DFT results

When GdFeGa2 in Cmmm is calculated with PET-OMat-S (machine-learned potential), the ΔHf is -0.41 eV per atom.
When Al3NPAs in P3m1 is calculated with PET-OMAD-S (machine-learned potential), the ΔHf is -0.50 eV per atom.